First-principles data

- Na2TaVS4 (sodium tantalum vanadium sulfide) (space group No. 174): PBEsol electron effective mass 0.68 electron masses
- BaSrMgS2I2 (space group Cmmm): PBEsol electron effective mass 0.44 electron masses
- CaMg5As4 (calcium magnesium arsenide) (space group No. 164): LDA electron effective mass 0.36 electron masses
- AsS (space group No. 15): TASK (remark: doubtful) electron effective mass 1.11 electron masses